Simulation summary

rev-vdW-DF2//r2SCAN+rVV10 run on Rh(111) clean surface, reaction BCl3 → BCl2* + Cl* (dissociative adsorption), 0.99 nm² surface cell (remark: not checked against measurements; its electronic state is in doubt; r2SCAN+rVV10's magnetism here may be an artefact) finished: adsorption energy before reaction (negative if bound) = -1.40 eV, reaction energy (from the separated reactants to the product) = -2.07 eV, reaction energy (from the separated reactants to the product, at the best site found) = -2.14 eV
r2SCAN+rVV10 run on (101) surface of α-cristobalite SiO₂ with a single-silanol density of 4.9 nm⁻², surface O atom (bonded to Si, and to Al of the adsorbate; 0.3 Å below the adsorbate-free surface's top heavy atom) beside the adsorbed product of the step O-AlMe2* + H → O-AlMe* + CH4 (earlier: AlMe3 monomer binds at O-H and loses Me as CH4), 0.61 nm⁻² coverage (remark: the product may have lower forms) finished: bond length O-Si = 1.59 Å, bond length O-Al (to the adsorbate) = 1.75 Å
optB88-vdW//rev-vdW-DF2 run on CH₃C(CH₂)NH₂_ads → CH₂C(CH₂)NH₂_ads + H_ads on silicon-terminated CoSi₂(111) (remark: the same calculation in rev-vdW-DF2 missed its lab check) finished: activation barrier from the adsorbed reactant = 0.84 eV, energy of the transition state relative to the gas-phase reactant = -0.32 eV
RPBE run on adsorbed Mn cluster of size n = 4 on Cu(111), lowest-energy geometry found, no chemical reaction with the support (remark: the same calculation in r2SCAN+rVV10 missed its lab check) finished: binding energy per atom against isolated adatoms (positive if bound) = 0.24 eV, energy to detach one atom as an isolated adatom = 0.40 eV, binding energy per atom against free atoms (positive if bound) = 2.28 eV, energy to split into adsorbed clusters of 2 and 2 atoms = 0.85 eV
r2SCAN+rVV10 on rescaled PBEsol geometries run on Ir [Fm-3m], (7 -1 1) surface, unreconstructed, vicinal to (100) (remark: not checked against measurements) finished: surface energy = 3.58 J/m2
RPBE on r2SCAN geometries run on Mg substituting for W in amorphous W₂C, site-averaged (remark: not checked against measurements; a learned potential made the glass; only 2 sites gave a value; sites were chosen for an easy hop of the host's atom) finished: binding energy to a neighbouring W vacancy (positive if they attract) = -0.05 eV
ωB97X-D3(BJ) run on gaseous Cu(acac)(NCMe), name: (acetonitrile)(acetylacetonato)copper finished: zero-point energy = 4.359 eV
rev-vdW-DF2 run on β-Si₃N₄(0001) functionalized with NH₂ at 6.0/nm² and NH at 6.0/nm², band of the symmetric N-H stretch of hydrogen-bonded NH2 bonded to Si (the higher in wavenumber of 2 such; 2 modes per cell) at the reacting site after the step N-MoF5* + NH3 → N-MoF4(NH2)* + HF (earlier: MoF6 binds at N-H and loses F as HF; one surface proton had also moved), cell area 1.5 nm² (remark: not checked against measurements; the product may have lower forms) finished: infrared intensity (per cell, field normal to the surface) = 13 km/mol
HSE06 on r2SCAN+rVV10 geometries run on rock-salt Zn₀.₆₇Mg₀.₃₃O doped with 8.33 at.% Be (cation basis), 0 GPa, Zn₂₈Mg₁₆Be₄O₄₈ quasirandom supercell, single configuration (remark: the same calculation in r2SCAN+rVV10 missed its lab check) finished: energy relative to the wurtzite phase = 153.8 meV per formula unit
HSE06 on r2SCAN geometries run on amorphous oxide with a metal composition of In:Ga:Zn = 1:3:6, O atom (bonded to 1 Ga and 3 Zn; 2.62 Å from the defect) at interstitial H (charge -1; as H on metal; nearest metals Zn at 1.6 Å, Ga at 2.4 Å, Zn at 2.8 Å, Zn at 2.9 Å and Zn at 3.0 Å) (remark: such values missed their lab check; a learned potential made the glass; usually not the lowest form at this charge; the sign means little, as η is near 1) finished: quadrupole coupling C_Q of ¹⁷O = -3.25 MHz
scalar-relativistic CCSD(T) run on isolated neutral Cl–Tl atom pair, head-on impact, CM-frame energies, lowest electronic state obtained (remark: not checked against measurements; lacks spin-orbit coupling, which matters here) finished: distance of closest approach (at 1 eV) = 1.836 Å, distance of closest approach (at 3 eV) = 1.766 Å, distance of closest approach (at 10 eV) = 1.611 Å, distance of closest approach (at 30 eV) = 1.392 Å, distance of closest approach (at 100 eV) = 1.107 Å
scalar-relativistic ωB97M-V run on isolated Li⁰–Li⁰ atom pair, lowest-lying state found, unrestricted orbitals (remark: unlike r2SCAN's) finished: net number of unpaired spins (0.5 Å apart) = 0.00, net number of unpaired spins (0.6 Å apart) = 0.00, net number of unpaired spins (0.7 Å apart) = 0.00, net number of unpaired spins (0.8 Å apart) = 0.00, net number of unpaired spins (0.9 Å apart) = 0.00, net number of unpaired spins (1 Å apart) = 0.00